DFT results

Calculations on Fe incorporated on the In sublattice in bixbyite diindium trioxide (6-fold O-coordinated In site, mean distance 2.18 Å, total magnetic moment 3 μB for q = +2 and 4 μB for q = +1, metastable configuration for q = +1) with DD-r2SCAN (remark: such values missed their lab check) yield a lattice relaxation energy in charge state +2, starting from the relaxed structure of charge state +1 of 0.78 eV, a Huang–Rhys S of the final charge state +2 after a vertical transition at the geometry of charge state +1 of 20, an effective phonon energy ħΩ in charge state +2, along the +2/+1 configuration coordinate of 33 meV, a lattice relaxation energy in charge state +1, starting from the relaxed structure of charge state +2 of 1.04 eV, a Huang–Rhys S of the final charge state +1 after a vertical transition at the geometry of charge state +2 of 27 and an effective phonon energy ħΩ in charge state +1, along the +2/+1 configuration coordinate of 35 meV.
Calculations on La_Hf–V_O complex at the 180° (010) domain wall in orthorhombic Pca2_1 HfO2 (for a complex in the +1 charge state at (0, 0, 0) and (0.25, -0.25, -0.25) of the nonpolar parent cell, 3-fold oxygen site, one complex per 53 Å² of Pbca-like wall, tetragonal distortion inverted, polar layers in registry) with r2SCAN+rVV10 (remark: the defect changes its form as the wall passes) yield a shortest bond length of La at its most favourable position at the domain wall of 2.35 Å and a Bader atomic charge of La in the minimum-energy configuration at the domain wall of 2.15 e.
Calculations on gaseous MoO2ClI (name: chloroiododioxomolybdenum) with binary-encounter-Bethe (BEB) theory on Hartree-Fock orbitals with an ωB97M-V threshold (remark: not checked against measurements; Hartree-Fock's electronic state may differ from DFT's) yield a total ionization cross section at an incident electron energy of 100 eV of 13.1 Å², a total ionization cross section at an incident electron energy of 200 eV of 10.5 Å², a total ionization cross section at an incident electron energy of 500 eV of 6.26 Å² and a total ionization cross section at an incident electron energy of 1000 eV of 3.82 Å².
With transition-state theory on ωB97M-V//r2SCAN+rVV10, we obtain for the reaction O-H* + HfCl4 → O-HfCl3* + HCl at a full inhibitor layer of butanethiol (bound by BuSH + OH* → C4H9S* + H2O; 2.7 per nm²) on amorphous TiO2 surface with an OH density of 4.1 nm⁻² (1.46 nm² surface unit cell, gas-phase pressure of 10 Pa) (remark: not checked against measurements; one patch of a glass that a learned potential made; with estimated vibrations) an Arrhenius activation energy for desorption of the gaseous product at 250 °C of 0.54 eV and a log10 k_des (k_des in s⁻¹) for the gaseous product at 250 °C of 10.6.
Calculations on the Σ43 (335)[1-10] symmetric tilt grain boundary in rock-salt HfN with LAK + Landauer transport (remark: the same calculation in r2SCAN missed its lab check on pure metals' clean boundaries) yield a resistance–area product (RA) of 2.75 fΩ m², a mean reflection coefficient for electrons of 76.1 % and an area-normalised Landauer conductance, G/A of 0.2768 ×10¹⁵ S/m².
With r2SCAN-D4//ωB97X-D3(BJ), we obtain for the gas-phase ion-pair formation e⁻ + HfCl3(Me-amd) → HfCl3⁺ + Me-amd⁻ + e⁻ (Me-amd: N,N'-dimethylacetamidinato) (remark: not checked against measurements) a 0 K thermochemical limit for the reaction of 11.15 eV.
Calculations on a Ga atom (neighbours O at 1.83, 1.83 and 1.85 Å; H at 1.69 Å; nearest metal Zn at 3.02 Å; 1.69 Å from the defect) at an O vacancy holding one H (charge 0; as H on metal; the missing O was bonded to 1 Ga and 3 Zn; nearest metals Zn at 1.8 Å, Ga at 1.9 Å, Zn at 2.2 Å, Zn at 2.7 Å and Zn at 3.5 Å) in a-InGaZnO (In:Ga:Zn = 1:3:6) with HSE06 on r2SCAN geometries (remark: a learned potential made the glass; it may ionize in a larger cell; this form is never the stable one in HSE06) yield an integrated s spin density within the atom's PAW sphere of 0.015 electrons, an atomic p spin population (PAW sphere) of 0.025 electrons and an atomic d spin population ρd within the PAW radius of 0.005 electrons.
Calculations on solid Mo(C8H10)(CO)3 (C8H10 has SMILES Cc1cccc(C)c1) (molecular crystal, space group P21/m, 2 formula units per primitive cell, hypothetical packing copied from the Cr analogue) with r2SCAN-D4//rev-vdW-DF2 (remark: the same calculation in rev-vdW-DF2 missed its lab check on differences between like compounds) yield a ΔE_sub (static, no vibrations) of 105.3 kJ/mol, an enthalpy of sublimation at 298 K of 99.3 kJ/mol and a ΔE_disp (D4 part of the static sublimation energy) of 52.8 kJ/mol.
Calculations on O on C's site next to a vacancy of Si in 4H-SiC [P63mc] (on the hexagonal site of C and the quasi-cubic site of Si, net spin 2 μB at charge 0 and 1 μB at charge -1) with r2SCAN (remark: such values missed their lab check) yield a PL FWHM (0 K, electron capture, initial charge 0) of 0.33 eV and a PL FWHM (0 K, hole capture, initial charge -1) of 0.36 eV.
With r2SCAN + T-matrix and Boltzmann transport, we obtain for Ge incorporated on the Mg sublattice in rock-salt magnesium monoxide (q = +2, without phonon-carrier scattering) (remark: this method missed its lab check on dopants that give free carriers; the defect's scattering is probably a little low) a defect concentration at which κ_latt(300 K) is 10% below its defect-free value of 3.7e+19 cm^-3 and a defect concentration at which κ_latt(300 K) is 50% below its defect-free value of 5.6e+20 cm^-3.
Calculations on Sr-doped tetragonal (P42/nmc) ZrO2 with Sr on 6.25% of cation sites and compensating vacancies on 3.12% of O sites (on a (001) polar-phase template at 0% epitaxial strain, in its own energetically favored orientation, one Zr30Sr2O62 quasirandom configuration) with r2SCAN+rVV10 (remark: not checked against measurements; the tetragonal cell is distorted, and is tetragonal only on average) yield a calculated band-gap energy (counting any defect levels) of 4.42 eV.
With ωB97M-V without VV10//ωB97X-D3(BJ), we obtain for gaseous SnMe3(OSiH3) (name: trimethyl(siloxo)tin) a molecular dipole moment of 2.84 D.
Calculations on the fcc Ir Σ29(423)/[11-2] symmetric tilt boundary with RPBE (remark: not checked against measurements) yield a work of separation, W_sep of 3.49 J/m2.
With r2SCAN+rVV10//rev-vdW-DF2, we obtain for the reaction Ru(C2H5)Cp(CO)2* → Ru(C2H4)Cp(CO)2* + H* on Ru(0001) precovered with 10.1 H per nm² (in-plane cell area 1.59 nm²) (remark: the same calculation in rev-vdW-DF2 missed its lab check on clean surfaces' barriers; the search may have missed a lower arrangement of the layer) a reaction barrier measured from the adsorbed reactant of 0.78 eV, a TS energy vs. gas-phase reactant of -2.14 eV and a ΔETS relative to the clean surface (gas-phase reference for both) of 0.46 eV.
With r2SCAN on HSE06 geometries, we obtain for the vacancy-Sn pair (V_Zn–Sn_Zn) in wurtzite zinc monoxide [P6_3mc] (charge +1, spin 1/2, about C1 symmetry, nucleus: Sn with 5 O at 1.92 to 2.28 Å, part of the defect, 4.41 Å from the atom with the most spin) a net spin within the atom's Voronoi cell of 0.000 electrons.
With LAK on r2SCAN geometries, we obtain for an In atom (neighbours O at 2.06, 2.08, 2.11 and 2.32 Å; H at 1.85 Å; nearest metal Ga at 3.14 Å; 1.84 Å from the defect) at an O vacancy holding one H (charge -1; as H on metal; the missing O was bonded to 4 In; nearest metals In at 1.9 Å, In at 2.4 Å, In at 2.7 Å, In at 2.9 Å and In at 3.5 Å) in a-InGaZnO (In:Ga:Zn = 2:1:1) (remark: such values missed their lab check, which had only other elements; a learned potential made the glass; it may ionize in a larger cell; metals trap two of the electrons, and in HSE06 such forms are almost never as stable as charge +1) a QCC C_Q for In-115 of -154 MHz and a η (EFG) of 0.54.
With PBEsol, we obtain for polar orthorhombic (Pca21) HfO2 with Al on 6.25% of the cation sites and compensating vacancies on 1.56% of the O sites ((001) film, biaxial strain ε = 0%, one quasi-random cation arrangement in a Hf30Al2O63 cell) (remark: not checked against measurements) an average clamped static dielectric constant of 24.3, an out-of-plane static dielectric constant at fixed strain of 27.5, an orientationally averaged ε∞ of 5.03, a static dielectric constant along the long a axis at fixed strain of 20.5, a static dielectric tensor component ε22 at constant strain of 24.9 and a static dielectric tensor component ε33 at fixed strain, with 3 along the polar axis c of 27.5.
With transition-state theory on rev-vdW-DF2//r2SCAN+rVV10, we obtain for (cyclopentadienyl)tris(dimethylamido)hafnium adsorbed on a full inhibitor layer of benzotriazole (bound by benzotriazole + OH* → C6H4N3* + H2O; 2.1 per nm²) on amorphous SiO2 surface with an OH density of 4.1 nm⁻² (1.45 nm² surface unit cell, gas-phase pressure of 10 Pa) (remark: not checked against measurements; one patch of a glass that a learned potential made; the slab has a lower form; with estimated vibrations) a log10 θ_mol,eq (fractional, non-reactive) at 250 °C of -7.4.
With LAK on r2SCAN geometries, we obtain for an O atom (bonded to 3 Ga; 3.04 Å from the defect) at interstitial H (charge +1; as a hydroxyl; nearest metals Zn at 2.5 Å, Zn at 2.5 Å, Zn at 2.5 Å, Ga at 3.2 Å and Ga at 3.2 Å) in amorphous In-Ga-Zn oxide (In:Ga:Zn = 1:2:1) (remark: such values missed their lab check; a learned potential made the glass) a ¹⁷O NMR quadrupolar coupling parameter C_Q of 5.19 MHz.
Calculations on MoCl5 adsorbed on a full inhibitor layer of butylamine (bound by BuNH2 → C4H11N*; 1.7 per nm²) on amorphous Si3N4 with 4.3 NH2 and 4.3 NH per nm² (1.16 nm² cell) with transition-state theory on rev-vdW-DF2//r2SCAN+rVV10 (remark: not checked against measurements; one patch of a glass that a learned potential made; the slab has a lower form; with estimated vibrations) yield an Ea(molecular desorption, 400 °C) in the Arrhenius rate law of 1.94 eV, a log10 k_des (k_des in s⁻¹) for desorption of the intact molecule at 250 °C of 0.4, a log10 k_des (k_des in s⁻¹) for desorption of the intact molecule at 400 °C of 4.6 and a log10 k_des (k_des in s⁻¹) for desorption of the intact molecule at 550 °C of 7.2.
With LAK on r2SCAN geometries, we obtain for an O atom (bonded to 1 In and 3 Zn; 3.87 Å from the defect) at interstitial H (charge +1; as a hydroxyl; nearest metals Zn at 2.4 Å, Zn at 2.5 Å, Zn at 2.6 Å, Zn at 2.6 Å and Zn at 2.7 Å) in a-InZnO (In:Zn = 1:5) (remark: such values missed their lab check; a learned potential made the glass; includes a lasting rearrangement of the glass) a ¹⁷O NMR quadrupolar coupling parameter C_Q of -1.46 MHz.
With ωB97M-V//ωB97X-D3(BJ), we obtain for the gas-phase dissociative ionization e⁻ + SiHMeCl2 → SiHMeCl⁺ + Cl + 2 e⁻ (remark: not checked against measurements) a 0 K thermochemical limit for the reaction of 12.02 eV.
With scalar-relativistic r2SCAN, we obtain for the potassium–osmium neutral-atom pair in isolation (putative electronic ground state) an ε_HOMO(R = 0.3 Å) of -4.53 eV, an ε_HOMO(R = 0.35 Å) of -4.34 eV, an ε_HOMO(R = 0.4 Å) of -3.87 eV, an ε_HOMO(R = 0.45 Å) of -3.53 eV, an ε_HOMO(R = 0.5 Å) of -3.36 eV and an ε_HOMO(R = 0.6 Å) of -3.35 eV.
Calculations on Ru incorporated on the Ga sublattice in wurtzite gallium mononitride [P6_3mc] (charge state +1, free-carrier scattering neglected, defect concentration 1 × 10²⁰ cm⁻³, directionally averaged) with PBEsol (partly with r2SCAN force constants) + T-matrix and Boltzmann transport (remark: the same calculation in r2SCAN missed its lab check on dopants that give free carriers; the defect's scattering is probably a little low; from a small supercell, whose images affect the defect strongly) yield a loss of lattice thermal conductivity (LTC) at 300 K of 41 % and a 1/κ_defective − 1/κ_pristine at 300 K of 3.1 m K/kW.
With r2SCAN, we obtain for F incorporated on the O sublattice in cubic yttrium sesquioxide [Ia-3] (net charge +1 e) (remark: such values missed their lab check, which had only other elements) an initial-state Y 3d core-level shift ΔEB with respect to the perfect crystal for the atom at 2.3 Å from the defect centre of 0.48 eV, an initial-state contribution to the Y 3d XPS binding-energy shift from the pristine crystal, averaged over 2 atoms 2.4 Å from the defect centre of 0.52 eV and an initial-state Y 3d core-level shift ΔEB with respect to the perfect crystal for the atom at 2.5 Å from the defect centre of 0.47 eV.
With r2SCAN, we obtain for the jump of one solute Mn atom into a neighboring W vacancy in W [Im-3m] (2.74 Å jump with fractional vector 0.5, 0.5, 0.5) (remark: not checked against measurements) an activation barrier for the jump of 1.09 eV.
Calculations on C2H2 on CO-precovered Rh(111) (6.0 CO/nm²) (in-plane cell area 1.01 nm²) with optB88-vdW//rev-vdW-DF2 (remark: the same calculation in rev-vdW-DF2 missed its lab check on clean surfaces) yield a chemisorption or physisorption energy (negative if bound) of -2.70 eV and a change in adsorption energy relative to the clean surface (positive = weaker binding) of 0.01 eV.
With optB88-vdW//rev-vdW-DF2, we obtain for NH3 adsorbed at the Ru/Si-terminated (110) face of CsCl-type RuSi (remark: the same calculation in rev-vdW-DF2 missed its lab check) a chemisorption or physisorption energy (negative if bound) of -0.96 eV.
With HSE06 on r2SCAN geometries, we obtain for an O atom (bonded to 1 In, 1 Ga and 1 Zn; 3.89 Å from the defect) at interstitial H (charge +1; as a hydroxyl; nearest metals Zn at 2.4 Å, Zn at 2.5 Å, In at 2.7 Å, Ga at 2.7 Å and Zn at 2.8 Å) in a-InGaZnO4 cooled at a rate of 3 × 10¹² K/s (remark: such values missed their lab check; a learned potential made the glass; includes a lasting rearrangement of the glass) a ¹⁷O NMR quadrupolar coupling parameter C_Q of 5.35 MHz.
Calculations on SiHF_ads → SiF_ads + H_ads on silicon-terminated TiSi2(111) with the C54 structure with rev-vdW-DF2 (remark: this method missed its lab check; the surface itself rearranges) yield a reaction barrier measured from the adsorbed reactant of 0.58 eV.
Calculations on the aqueous conversion of [Zr(NO3)(OH)(H2O)5]²⁺ (dodecahedral, singlet, ligand bound by 2 O) to [Zr(NO3)(OH)(H2O)6]²⁺ (dodecahedral, singlet, ligand bound by 1 O) (balanced by liquid water; ligand, in any protonation state: nitrate) with ωB97M-V/SMD//B3LYP-D4 with no outer waters (remark: not checked against measurements) yield a standard Gibbs energy change at 25 °C of 15.2 kJ/mol.
With RPBE on PBEsol geometries, we obtain for Cu on an interstitial site at the 90° (edge) 1/2⟨110⟩ dislocation in cubic copper [Fm-3m] (dislocation with b = 1/2⟨110⟩ lying along ⟨112⟩ in the (111) slip plane, defect–image distance 8.7 Å along the line) (remark: the same calculation in r2SCAN missed its lab check; may not be converged with the cell's size) a defect–dislocation binding energy, positive for attraction of 1.60 eV.